Computed values

We ran RPBE//rev-vdW-DF2 on adsorbed RuO4 on Al/Ru-terminated RuAl(110) (remark: the same calculation in rev-vdW-DF2 missed its lab check on binding energies) and found that its adsorption free energy in the harmonic approximation at 200 °C and 10 Pa is -2.79 eV, its adsorption free energy in the harmonic approximation at 300 °C and 10 Pa is -2.51 eV and its adsorption free energy in the harmonic approximation at 400 °C and 10 Pa is -2.24 eV.